The reaction H(g) + CH3* → CH4(g) (abstraction by a radical) at a surface Si atom on 3C-SiC(001)-2×1 with the rest of the surface covered by H (H* on an Si next to the site, 1.52 nm² cell) was studied in RPBE//r2SCAN+rVV10 (remark: not checked against measurements; the surface has already gained unpaired spins), where its adsorption energy before reaction (negative if bound) equals -0.51 eV.
The etch step (*Ge)2(*GeH)GeCl + H2O(g) → (*Ge)2GeCl(OH) + *GeH2 (H2O breaking the Ge-Ge dimer bond) on Ge(100)-(2×1), with one H on each dimer atom (1.28 nm² cell) was studied in RPBE//r2SCAN+rVV10 (remark: not checked against measurements), where its adsorption energy before reaction (negative if bound) equals 0.00 eV and its reaction energy (from the separated reactants to the product) equals 0.55 eV.
Within HSE06-D3(BJ)//r2SCAN+rVV10 with a CCSD(T) cluster correction, the reaction O-SiH2(NHtBu)* + HCOOH → O-SiH2(O2CH)* + tBuNH2 (co-reactant's ligand exchange; following O-H* + SiH2(NHtBu)2 → O-SiH2(NHtBu)* + tBuNH2; the grafted Si is bonded to one O of the surface) on (101) face of α-cristobalite (SiO₂) bearing 4.9 single silanols (≡Si–OH) per square nanometre (simulation cell of area 1.63 nm²) (remark: not checked against measurements) is found to have an adsorption energy before reaction (negative if bound) of -0.73 eV and a reaction energy (from the separated reactants to the separated products) of -0.04 eV.
The etch step Cl2(g) → Cl (on a further Si) + Cl (on its neighbour Si), with the surface's Si-Si and Si-Si parted, and Si-H formed (the first reaction of Cl2 near the Si-Si back bond of (*Si)3SiH) on Si(111), with one H on each top Si atom (1.15 nm² cell) was studied in HSE06-D3(BJ)//r2SCAN+rVV10 (remark: not checked against measurements), where its adsorption energy before reaction (negative if bound) equals -0.24 eV and its reaction energy (from the separated reactants to the product) equals -1.01 eV.
Within r2SCAN+rVV10, the etch step Cl2(g) → Cl (near the surface, with no covalent bond to it) + Cl (on the site's own Si), with the surface's Si-Cl parted, which frees Cl, where Cl isn't free, but shares its unpaired electron with Cl, 2.6 Å away (the first reaction of Cl2 near the Si-N back bond (to *N) of (*N)2(*NH)SiCl) on β-phase Si₃N₄(0001) with surface densities of 6.0 nm⁻² for chlorine and 6.0 nm⁻² for NH (cell area 1.50 nm²) (remark: not checked against measurements) is found to have an adsorption energy before reaction (negative if bound) of -0.21 eV and a reaction energy (from the separated reactants to the product) of 1.87 eV.
Within ωB97M-V//r2SCAN+rVV10, the reaction H2O → OH* + H* (dissociative adsorption) on adsorbate-free monoclinic WO₃(001) (surface supercell of 1.08 nm²) (remark: not checked against measurements) is found to have an adsorption energy before reaction (negative if bound) of -1.17 eV, a reaction energy (from the separated reactants to the product) of -0.13 eV and a reaction energy (from the separated reactants to the product, at the best site found) of -0.30 eV.
Within RPBE//r2SCAN+rVV10, the ligand transfer F* + SnCl4 → Cl* + SnFCl3, which hands Cl to a top Hf atom (originally bonded to 6 F) on amorphous HfF₄ (cell area 1.39 nm²) (remark: not checked against measurements; one site of one small amorphous model) is found to have an adsorption energy before reaction (negative if bound) of 0.70 eV, a reaction energy (from the separated reactants to the separated products) of 0.63 eV, a reaction energy (from the separated reactants to the adsorbed products, before desorption) of 0.78 eV and a desorption energy of the gaseous product of -0.15 eV.
The reaction C2H2(g) → C2H2* (addition to dangling bonds; one C atom bonds to each site) at two top atoms that face each other across a trough (bare Ge and bare Ge) on otherwise H-covered Si(110) (1.25 nm² cell) was studied in rev-vdW-DF2//r2SCAN+rVV10 (remark: not checked against measurements), where its adsorption energy before reaction (negative if bound) equals -0.15 eV and its reaction energy (from the separated reactants to the product) equals -2.13 eV.